Simulation summary

When CsPbSb [P63mc] is calculated with MACE-MPA-0 (machine-learned potential), the G_VRH is 8.90 GPa, the Hill-averaged Young's modulus is 23.01 GPa, the elastic constant C11 is 30.50 GPa, the elastic constant C12 is 12.42 GPa, the elastic constant C13 is 13.48 GPa and the elastic constant C33 is 26.74 GPa.

When monoclinic Zr₂S₃Se [Cm, #8] is calculated with r2SCAN+D3(BJ), the average Zr-site bond length (4 nearest neighbors) is 2.607 angstrom.

We ran DFT-PBEsol on tetragonal Al₃Co₂Cu₂ [I4/mmm, #139] (at 3 gigapascals) (remark: doubtful: two programs disagree under PBEsol) and found that its electronic DOS in a window of about ±0.2 eV centered on the Fermi energy is 0.634 states/eV per atom.

We ran DFT-PBEsol on Ga2InAs2Sb [P3m1] (remark: doubtful: two programs disagree under PBEsol) and found that its VRH Poisson's ratio is 0.273, its Vickers hardness H_V from an empirical formula is 4.640 GPa, its aggregate shear-wave velocity V_S is 2.368 km s⁻¹ and its Debye characteristic temperature from elastic data is 263.0 K.

We ran PET-OMAD-S (machine-learned potential) on orthorhombic Ga₂AlN₃ [F222, #22] and found that its energy relative to the C2221 ordering is 1.695 meV/atom.

We ran MACE-MPA-0 (machine-learned potential) on trigonal PdAu₃Sn₆ [P3m1, #156] and found that its V/N is 24.5 Å³/atom.

We ran PBE0 on triclinic SnTeS₄ [P1, #1] and found that its calculated band gap E_g is 2.44 eV.

We ran r2SCAN+D3(BJ) on rhombohedral In₃Se₄ [R3̄m, #166] (at 3 gigapascals) and found that its a is 3.945 angstrom, its c-axis lattice parameter is 36.90 angstrom, its calculated density is 6.615 g/cm^3, its average nearest-neighbor distance ⟨d_NN⟩ is 2.698 angstrom, its smallest first-neighbour distance of indium is 2.625 angstrom and its distance from indium to the furthest atom in its first coordination sphere is 2.795 angstrom. Experiment gives In3Se4 (layered rhombohedral, R-3m) at ambient pressure a = 3.964, c = 39.59 Å.

When monoclinic SrGaTaO₅ [C2/c, #15] is calculated with mBEEF, the formation energy per atom is -2.94 eV atom⁻¹.

We ran v2-sregTM on GaAl3BN5 [Cm] and found that its CBM effective mass is 0.40 mₑ.

When AgAsF4 [P4/mmm] is calculated with DFT-PBEsol, the V/N is 13.0 Å³/atom.

We ran DFT-HSE06 on tetragonal Y₂Pd₃ZnSi₄ [P4̄m2, #115] (biaxially strained by -2% in the (001) plane) (remark: doubtful) and found that its total energy per atom referenced to zero strain is 2.535 meV/atom.